When Sn in place of Nb at the 180° domain wall on (11-20) in R3c LiNbO3 (the Y wall, charge -1, defect at (0.5, 0.5, 0.5) of the non-polar parent's rhombohedral cell, one defect per 82 Å² of wall) is calculated with r2SCAN on r2SCAN+rVV10 geometries (remark: not checked against measurements), the clean-wall barrier for an equal wall area is 0.214 eV. When Y_Hf–V_O complex at the 180° (010) domain wall in orthorhombic Pca2_1 HfO2 (with the tetragonal pattern reversed and the polar layers in register, which is locally Pbca, charge +1, defect at (0, 0, 0) and (0.25, -0.25, -0.25) of the non-polar parent's cell, 3-fold O site, one defect per 53 Å² of wall, wall moving with oxygen staying in its cation tetrahedron) is calculated with HSE06 on r2SCAN+rVV10 geometries (remark: not checked against measurements), the clean-wall barrier for an equal wall area is 1.934 eV. When an O-site vacancy at the (010)-plane 180° domain wall in Pca2₁ orthorhombic Hf0.5Zr0.5O2 (with the tetragonal pattern reversed and the polar layers in register, which is locally Pbca, cations ordered in planes that alternate along c, at +1% biaxial strain across the polar axis, charge +2, defect at (0.25, 0.75, 0.25) of the non-polar parent's cell, 3-fold O site, one defect per 53 Å² of wall, wall moving with oxygen crossing the cation plane) is calculated with LDA on r2SCAN+rVV10 geometries (remark: not checked against measurements), the clean-wall barrier for an equal wall area is 0.783 eV. We ran r2SCAN+rVV10 on Al_Hf–V_O complex at the 180° (010) domain wall in orthorhombic Pca2_1 HfO2 (defect complex of charge +1 at (0, 0, 0) and (-0.25, -0.25, -0.25) in the paraelectric parent cell, 3-coordinated O site, one per 53 Å² of wall, tetragonal pattern unreversed, polar layers unshifted, oxygen staying within its cation tetrahedron as the wall advances) (remark: not checked against measurements) and found that its clean-wall barrier for an equal wall area is 0.264 eV. We ran LDA on r2SCAN+rVV10 geometries on Mg in place of Hf at the 180° domain wall on (010) in polar orthorhombic (Pca21) Hf0.5Zr0.5O2 (with the tetragonal pattern kept and the polar layers in register, cations ordered in planes that alternate along c, charge -2, defect at (0, 0, 0) of the non-polar parent's cell, one defect per 53 Å² of wall, wall moving with oxygen staying in its cation tetrahedron) (remark: not checked against measurements) and found that its clean-wall barrier for an equal wall area is 0.080 eV. We ran HSE06 on r2SCAN+rVV10 geometries on La_Hf–V_O complex at the 180° (110) domain wall in orthorhombic Pca2_1 Hf0.5Zr0.5O2 (with the tetragonal pattern reversed and the polar layers in register, cations ordered in planes that alternate along c, charge +1, defect at (0, 0, 0) and (0.25, -0.25, 0.25) of the non-polar parent's cell, 3-fold O site, one defect per 74 Å² of wall, wall moving with oxygen crossing the cation plane) (remark: not checked against measurements; depends on the cell's width) and found that its clean-wall barrier for an equal wall area is 0.283 eV. When La in place of Zr paired with a vacancy of O at the 180° domain wall on (010) in polar orthorhombic (Pca21) ZrO2 (with the tetragonal pattern kept and the polar layers in register, charge +1, defect at (0, 0, 0) and (-0.25, -0.25, 0.25) of the non-polar parent's cell, 3-fold O site, one defect per 54 Å² of wall, wall moving with oxygen staying in its cation tetrahedron) is calculated with r2SCAN+rVV10 (remark: not checked against measurements), the clean-wall barrier for an equal wall area is 0.096 eV. When Y_Hf–V_O complex at the 180° (100) domain wall in orthorhombic Pca2_1 Hf0.5Zr0.5O2 (with the tetragonal pattern reversed and the polar layers in register, cations ordered in planes that alternate along c, charge +1, defect at (0, 0, 0) and (0.25, -0.25, 0.25) of the non-polar parent's cell, 3-fold O site, one defect per 51 Å² of wall, wall moving with oxygen crossing the cation plane) is calculated with PBEsol on r2SCAN+rVV10 geometries (remark: not checked against measurements), the clean-wall barrier for an equal wall area is 0.116 eV. We ran r2SCAN+rVV10 on La in place of Hf at the 180° domain wall on (010) in polar orthorhombic (Pca21) HfO2 (with the tetragonal pattern reversed and the polar layers in register, which is locally Pbca, charge -1, defect at (0, 0, 0) of the non-polar parent's cell, one defect per 53 Å² of wall, wall moving with oxygen crossing the cation plane) (remark: not checked against measurements) and found that its clean-wall barrier for an equal wall area is 0.826 eV. When F substituting for O at the 180° domain wall on (100) in tetragonal PbTiO3 (a and b locked to those of SrTiO3, defect with q = +1 at (0.5, 0, 0.5) (non-polar parent cell, fractional), A_wall = 65 Å² per defect, flat-wall switching path) is calculated with r2SCAN+rVV10 (remark: not checked against measurements), the clean-wall barrier for an equal wall area is 0.317 eV. When Sc in place of Al paired with a vacancy of N at the 180° domain wall on (10-10) in wurtzite AlN (the zigzag inversion boundary IDB*, charge +1, defect at (0.333, 0.667, 0) and (0.333, 0.667, -0.5) of the non-polar parent's cell, one defect per 93 Å² of wall, wall moving held flat) is calculated with PBEsol on r2SCAN+rVV10 geometries (remark: not checked against measurements), the clean-wall barrier for an equal wall area is 2.868 eV. When wurtzite AlN with a proton bonded to N at its 180° (11-20) domain wall (armchair inversion domain boundary, supercell charge +1, wall cross-section 107 Å² per defect, wall advancing without bending) is calculated with r2SCAN on r2SCAN+rVV10 geometries (remark: not checked against measurements), the clean-wall barrier for an equal wall area is 2.048 eV. When Y_Zr–V_O complex at the 180° (010) domain wall in orthorhombic Pca2_1 ZrO2 (defect complex of charge +1 at (0, 0, 0) and (-0.25, -0.25, 0.25) in the paraelectric parent cell, 3-coordinated O site, one per 54 Å² of wall, tetragonal pattern unreversed, polar layers unshifted, oxygen staying within its cation tetrahedron as the wall advances) is calculated with r2SCAN on r2SCAN+rVV10 geometries (remark: not checked against measurements), the clean-wall barrier for an equal wall area is 0.056 eV. When Ti_Al at the 180° (10-10) domain wall in wurtzite AlN (zigzag-type IDB*, defect charge state +1, defect coverage of one per 93 Å² of wall, planar wall displacement) is calculated with LDA on r2SCAN+rVV10 geometries (remark: not checked against measurements), the clean-wall barrier for an equal wall area is 2.976 eV. We ran HSE06 on r2SCAN+rVV10 geometries on C_N at the 180° (10-10) domain wall in wurtzite AlN (zigzag IDB*, εxx = εyy = -2% with z along the polar axis, charge q = -1, 1 defect per 92 Å² of domain wall, wall displaced as a flat plane) (remark: not checked against measurements) and found that its clean-wall barrier for an equal wall area is 3.769 eV. When F_O at the 180° domain wall on (010) in polar orthorhombic Hf0.5Zr0.5O2 (space group Pca2_1) (sign change of the tetragonal order parameter at a locally Pbca wall, polar sheets in register, layer-by-layer cation order along c, charge +1 defect at (x, y, z) = (0.25, 0.25, 0.25) of the nonpolar parent cell, 4-fold O site, one every 53 Å² of wall, O crosses the metal plane during wall migration) is calculated with r2SCAN on r2SCAN+rVV10 geometries (remark: not checked against measurements), the clean-wall barrier for an equal wall area is 0.774 eV. We ran LDA on r2SCAN+rVV10 geometries on the iron–oxygen vacancy pair (Fe on the Ti site) located at the 180° (100) domain boundary in tetragonal BaTiO3 (epitaxially strained to SrTiO3 along a and b, q = +1, defect sites (0.5, 0.5, 0.5) and (0.5, 0.5, 0) in the nonpolar reference cell, 1 complex per 65 Å² of DW, DW constrained to migrate as a flat plane) (remark: not checked against measurements; may not be converged with the cell's length) and found that its clean-wall barrier for an equal wall area is 0.350 eV. We ran r2SCAN+rVV10 on Nb in place of Hf at the 180° domain wall on (010) in polar orthorhombic (Pca21) HfO2 (with the tetragonal pattern kept and the polar layers in register, charge +1, defect at (0, 0, 0) of the non-polar parent's cell, one defect per 53 Å² of wall, wall moving with oxygen staying in its cation tetrahedron) (remark: not checked against measurements) and found that its clean-wall barrier for an equal wall area is 0.264 eV. When Nb_Ga at the 180° (21-30) domain wall in wurtzite GaN (IDB* model, kink interval 2½ cells, step mechanism: kink motion, charge: +2, wall area per defect: 87 Å²) is calculated with LDA on r2SCAN+rVV10 geometries (remark: not checked against measurements), the clean-wall barrier for an equal wall area is 1.146 eV. When Ca_Al at the 180° (10-10) domain wall in wurtzite AlN (zigzag-type IDB*, defect charge state -1, defect coverage of one per 93 Å² of wall, planar wall displacement) is calculated with HSE06 on r2SCAN+rVV10 geometries (remark: not checked against measurements), the clean-wall barrier for an equal wall area is 3.071 eV. When Al in place of Hf paired with a vacancy of O at the 180° domain wall on (100) in polar orthorhombic (Pca21) Hf0.5Zr0.5O2 (with the tetragonal pattern reversed and the polar layers in register, cations ordered in planes that alternate along c, charge +1, defect at (0, 0, 0) and (-0.25, -0.25, -0.25) of the non-polar parent's cell, 3-fold O site, one defect per 51 Å² of wall, wall moving with oxygen crossing the cation plane) is calculated with HSE06 on r2SCAN+rVV10 geometries (remark: not checked against measurements), the clean-wall barrier for an equal wall area is 0.106 eV. We ran r2SCAN+rVV10 on La substituting for Ba at the 180° domain wall on (100) in tetragonal BaTiO3 (a and b locked to those of SrTiO3, defect with q = +1 at (0, 0, 0) (non-polar parent cell, fractional), A_wall = 65 Å² per defect, flat-wall switching path) (remark: not checked against measurements) and found that its clean-wall barrier for an equal wall area is 0.296 eV. We ran HSE06 on r2SCAN+rVV10 geometries on Sr in place of Al at the 180° domain wall on (11-20) in wurtzite AlN (the armchair inversion boundary, charge -1, one defect per 107 Å² of wall, wall moving held flat) (remark: not checked against measurements) and found that its clean-wall barrier for an equal wall area is 2.017 eV. We ran HSE06 on r2SCAN+rVV10 geometries on Al_Zr at the 180° domain wall on (010) in polar orthorhombic ZrO2 (space group Pca2_1) (tetragonal motif maintained across the boundary, polar layers not offset, defect with charge -1 at (0, 0, 0) in the paraelectric parent cell, 54 Å² of boundary per defect, boundary motion via O ions shifting inside their own cation tetrahedra) (remark: not checked against measurements) and found that its clean-wall barrier for an equal wall area is 0.041 eV. We ran r2SCAN+rVV10 on a proton bound to O at the head-to-tail 90° domain wall on (011) in polar orthorhombic (Pca21) HfO2 (a twin that exchanges b and c, by the operation (a,c,b), charge +1, defect at (0.25, 0.75, 0.25) of the non-polar parent's cell, O site 3-fold in one domain and 4-fold in the other, one defect per 74 Å² of wall, wall moving with oxygen staying in its cation tetrahedron) (remark: not checked against measurements) and found that its clean-wall barrier for an equal wall area is 0.069 eV. We ran HSE06 on r2SCAN+rVV10 geometries on Gd_Hf at the 180° domain wall on (010) in polar orthorhombic HfO2 (space group Pca2_1) (tetragonal motif maintained across the boundary, polar layers not offset, defect with charge -1 at (0, 0, 0) in the paraelectric parent cell, 53 Å² of boundary per defect, boundary motion via O ions shifting inside their own cation tetrahedra) (remark: not checked against measurements) and found that its clean-wall barrier for an equal wall area is 0.254 eV. We ran r2SCAN on r2SCAN+rVV10 geometries on N_O at the 180° domain wall on (110) in polar orthorhombic Hf0.5Zr0.5O2 (space group Pca2_1) (with the tetragonal pattern reversed and the polar layers in register, cations ordered in planes that alternate along c, charge -1, defect at (0.25, 0.25, 0.25) of the non-polar parent's cell, 4-fold O site, one defect per 74 Å² of wall, wall moving with oxygen crossing the cation plane) (remark: not checked against measurements; depends on the cell's width) and found that its clean-wall barrier for an equal wall area is 0.262 eV. We ran LDA on r2SCAN+rVV10 geometries on an O-site vacancy at the (010)-plane 180° domain wall in Pca2₁ orthorhombic HfO2 (tetragonal order parameter of equal sign on both sides, polar layers in registry, charge q = +2, defect at (0.25, 0.75, 0.25) referred to the nonpolar parent cell, O site (CN 3), 53 Å² of wall per defect, wall moves by O shifting within its tetrahedral cation cage) (remark: not checked against measurements) and found that its clean-wall barrier for an equal wall area is 0.191 eV. We ran HSE06 on r2SCAN+rVV10 geometries on Si in place of Hf at the head-to-tail 90° domain wall on (011) in polar orthorhombic (Pca21) HfO2 (a twin that exchanges b and c, by the operation (a,c,b), charge 0, defect at (0.5, 0.5, 0) of the non-polar parent's cell, one defect per 74 Å² of wall, wall moving with oxygen staying in its cation tetrahedron) (remark: not checked against measurements) and found that its clean-wall barrier for an equal wall area is 0.060 eV. When O-bound H⁺ at the 180° DW on (100) in o-Hf0.5Zr0.5O2 (Pca2_1) (with the tetragonal pattern reversed and the polar layers in register, cations ordered in planes that alternate along c, charge +1, defect at (0.25, 0.75, 0.25) of the non-polar parent's cell, 3-fold O site, one defect per 51 Å² of wall, wall moving with oxygen crossing the cation plane) is calculated with PBEsol on r2SCAN+rVV10 geometries (remark: not checked against measurements), the clean-wall barrier for an equal wall area is 0.116 eV. When O in place of N at the 180° domain wall on (21-30) in wurtzite AlN (an IDB* with a kink every 2½ cells, whose step moves those kinks, at +4% biaxial strain across the polar axis, charge +1, one defect per 83 Å² of wall) is calculated with r2SCAN on r2SCAN+rVV10 geometries (remark: not checked against measurements), the clean-wall barrier for an equal wall area is 0.678 eV. We ran PBEsol on r2SCAN+rVV10 geometries on Al substituting for Ti at the 180° domain wall on (100) in tetragonal PbTiO3 (a and b locked to those of SrTiO3, defect with q = -1 at (0.5, 0.5, 0.5) (non-polar parent cell, fractional), A_wall = 65 Å² per defect, flat-wall switching path) (remark: not checked against measurements) and found that its clean-wall barrier for an equal wall area is 0.317 eV.